dehydrated a-SiO2 surface carrying free OH groups (1.4 per nm²) alongside strained, exposed Si atoms, O atom (bonded to C; one of 2 alike) of intact adsorbed CoCp(CO)2, coverage 0.69 per nm² by r2SCAN+rVV10 (remark: one small patch, and a learned potential made the glass; the surface is metastable, as it has a lower form; at best metastable, as a reacted form is lower) → bond length O-C 1.14 Å, height above the adsorbate-free surface's top heavy atom 0.3 Å